Computed values

Sr4AlIn3Sn4 in P3m1 | r²SCAN | ρ: 5.357 g/cm³ | mean nearest-neighbor separation: 3.043 Å | a: 4.767 Å | unit-cell parameter c: 18.85 Å | average bond length from In to its 7 closest atoms: 3.136 Å | average bond length from Al to its 7 closest atoms: 3.097 Å
Rb₂AgInCl₆ double perovskite | GGA-PBEsol | ρ: 3.681 g/cm³ | mean nearest-neighbor separation: 2.756 Å | a: 10.30 Å | average bond length from Cl to its 2 closest atoms: 2.576 Å
SiGe₃N₄O₂ in P1 | GGA-PBE | ρ: 4.046 g/cm³ | mean nearest-neighbor separation: 1.747 Å | a: 5.106 Å | b lattice parameter: 5.477 Å | unit-cell parameter c: 5.481 Å | average bond length from Ge to its 4 closest atoms: 1.830 Å
ordered Mg₀.₅Cd₀.₅Cu₂ in I-4m2 | r²SCAN | ρ: 7.643 g/cm³ | mean nearest-neighbor separation: 2.602 Å | average bond length from Mg to its 16 closest atoms: 2.925 Å | average bond length from Cd to its 16 closest atoms: 2.925 Å